First-principles data

r²SCAN predicts that FeCu4Pd4 (space group I4/mmm) has an average volume per atom of 13 A^3/atom.